First-principles data

According to DFT (PBEsol), orthorhombic bismuth metasilicate (No. 36) (remark: doubtful: it includes the strain energy of another functional's geometry) has a formation energy of -1.88 eV/atom.

According to DFT (PBE), VMoN2 (P4/mmm) has a volume of 9.7 Å³/atom.

At the DFT (PBE) level, Nb2TaK3O9 (No. 8) shows a mean electron effective mass of 0.52 m_e.

According to WC, CaMg2PBi (P3m1) (remark: doubtful) has a mean electron effective mass of 0.36 m_e.